formula, symmetry, method, result
C3H5NO3, #14, r2SCAN+rVV10, number of 2p electrons per carbon atom in filled states 2.2; centroid of the occupied C 2p PDOS (E_VBM = 0) -5.33 eV; number of 1s electrons per hydrogen atom in filled states 0.6; centroid of the occupied H 1s PDOS (E_VBM = 0) -5.86 eV; number of 2p electrons per oxygen atom in filled states 4.7; centroid of the occupied O 2p PDOS (E_VBM = 0) -3.14 eV
C5H4N2O5Sr, #14, r2SCAN+rVV10, number of 1s electrons per hydrogen atom in filled states 0.5; centroid of the occupied H 1s PDOS (E_VBM = 0) -6.79 eV
C30H16Cl2CuN4O4, #2, r2SCAN+rVV10, number of 2p electrons per carbon atom in filled states 2.6; centroid of the occupied C 2p PDOS (E_VBM = 0) -5.19 eV; number of 2p electrons per oxygen atom in filled states 4.6; centroid of the occupied O 2p PDOS (E_VBM = 0) -3.83 eV; number of 3p electrons per chlorine atom in filled states 5.6; centroid of the occupied Cl 3p PDOS (E_VBM = 0) -1.42 eV
Cs2HgPo, #225, r2SCAN+rVV10, number of 5p electrons per cesium atom in filled states 6.0; centroid of the occupied Cs 5p PDOS (E_VBM = 0) -8.60 eV; number of 5d electrons per mercury atom in filled states 10; centroid of the occupied Hg 5d PDOS (E_VBM = 0) -6.49 eV; number of 6p electrons per polonium atom in filled states 5.3; centroid of the occupied Po 6p PDOS (E_VBM = 0) -0.32 eV